Be on Ru's site in amorphous Ru70Ta30, mean over sites by r²SCAN (remark: not checked against measurements; a learned potential made the glass) → E_f of the substitutional defect relative to bulk Be and bulk Ru -0.35 eV
substitutional Zr at a lattice site 0.8 Å below the stepped Ru(101̄5) surface by rev-vdW-DF2 (remark: this method missed its lab check on pure metals) → Zr_Ru defect formation energy with chemical potentials from solid Zr and solid Ru -1.79 eV, ΔE_seg (this site minus the equivalent site at 3.9 Å depth) -1.18 eV
niobium replacing one titanium atom 1.0 Å below the silicon-terminated (021) face of C49-TiSi₂, a < c < b setting by BEEF-vdW on rescaled rev-vdW-DF2 geometries (remark: the same calculation in rev-vdW-DF2 missed its lab check on pure metals; the real surface would probably be partly covered by its own adatoms) → Nb_Ti defect formation energy with chemical potentials from solid Nb and solid Ti 0.22 eV, ΔE_seg (this site minus the equivalent site at 4.5 Å depth) -0.04 eV
one Ga atom filling a monovacancy 4.5 Å beneath the Ti(0001) surface by rev-vdW-DF2 (remark: this method missed its lab check on pure metals; magnetic, but relaxed without spin) → ΔE_sub (Ga from GaH₃(g) − 3/2 H₂(g), Ti to Ti(s)) -2.72 eV
H in place of one N atom in the top plane of the N-terminated ε-TaN(10-11) surface, H sits at the side of the vacancy, whose formation is included by RPBE on rescaled rev-vdW-DF2 geometries (remark: the same calculation in rev-vdW-DF2 missed its lab check on pure metals) → substitution energy (H taken from gaseous ½ H2, N returned to gaseous NH3 minus 3/2 H2) 1.20 eV, ΔE_seg (this site minus the equivalent site at 4.8 Å depth) -1.25 eV
Be atom occupying an Ta site in amorphous Ir₄₅Ta₅₅, mean value over the sites sampled by PBEsol on r²SCAN geometries (remark: not checked against measurements; a learned potential made the glass; only 2 sites gave a value) → E_f of the substitutional defect relative to bulk Be and bulk Ta 0.09 eV
one niobium atom incorporated on the aluminum sublattice of NiAl at 2.1 Å below the Al/Ni-terminated (110) face by RPBE on rescaled rev-vdW-DF2 geometries (remark: the same calculation in rev-vdW-DF2 missed its lab check on pure metals) → Nb_Al defect formation energy with chemical potentials from solid Nb and solid Al 1.10 eV, ΔE_seg (this site minus the equivalent site at 4.2 Å depth) -0.33 eV
K atom occupying an W site in amorphous W₂C, mean value over the sites sampled by r²SCAN (remark: not checked against measurements; a learned potential made the glass) → E_f of the substitutional defect relative to bulk K and bulk W 3.69 eV
Pd-doped stepped Rh(211) (one substitutional dopant in the top plane) by r²SCAN+rVV10 on rescaled rev-vdW-DF2 geometries (remark: the same calculation in rev-vdW-DF2 missed its lab check on pure metals; the slab may have a lower magnetic state) → Pd_Rh defect formation energy with chemical potentials from solid Pd and solid Rh -0.42 eV, ΔE_seg (this site minus the equivalent site at 4.5 Å depth) -0.74 eV
Si on Cu's site in amorphous Cu50Zr50, mean over sites by PBEsol on r²SCAN geometries (remark: not checked against measurements; a learned potential made the glass) → E_f of the substitutional defect relative to bulk Si and bulk Cu -1.49 eV
Sc_Rh in RhSi(011) (structure type MnP, Si termination, depth 0.8 Å), b < a < c setting, Sc relaxes off-site by r²SCAN+rVV10 on rescaled rev-vdW-DF2 geometries (remark: the same calculation in rev-vdW-DF2 missed its lab check on pure metals) → Sc_Rh defect formation energy with chemical potentials from solid Sc and solid Rh 0.62 eV, ΔE_seg (this site minus the equivalent site at 3.3 Å depth) -0.40 eV
Co substituting for one N atom 2.1 Å below the (100) surface of TiN by r²SCAN+rVV10 on rescaled rev-vdW-DF2 geometries (remark: the same calculation in rev-vdW-DF2 missed its lab check on pure metals; a lower state may have been missed; a lower magnetic state may have been missed) → substitution energy (Co taken from ferromagnetic solid Co, N returned to gaseous NH3 minus 3/2 H2) 5.17 eV
Ag in place of one Ni atom 2.0 Å below the ferromagnetic Ni(111) surface by rev-vdW-DF2 (remark: this method missed its lab check on pure metals) → substitution energy ΔE_sub (Ag source: solid Ag, Ni sink: bulk ferromagnetic Ni) 1.19 eV, ΔE_seg (this site minus the equivalent site at 4.0 Å depth) 0.02 eV
Ge in place of one Ti atom 5.1 Å below the Si/Ti-terminated TiSi(210) surface, axes b < c < a by BEEF-vdW on rescaled rev-vdW-DF2 geometries (remark: the same calculation in rev-vdW-DF2 missed its lab check on pure metals) → Ge_Ti defect formation energy with chemical potentials from solid Ge and solid Ti 4.15 eV
Ir in place of one Cu atom 2.5 Å below the Cu(110) surface by r²SCAN+rVV10 on rescaled rev-vdW-DF2 geometries (remark: the same calculation in rev-vdW-DF2 missed its lab check on pure metals) → Ir_Cu defect formation energy with chemical potentials from solid Ir and solid Cu 0.44 eV, ΔE_seg (this site minus the equivalent site at 3.7 Å depth) 0.26 eV
one hydrogen atom incorporated on the cobalt sublattice of CoSi at 3.0 Å below the Co/Si-terminated (100) face, vacancy formation included, H at the side of the vacancy by rev-vdW-DF2 (remark: this method missed its lab check on pure metals; the clean slab may be magnetic) → substitution energy of H for Co, H from gaseous ½ H₂, Co returned to ferromagnetic solid Co 1.69 eV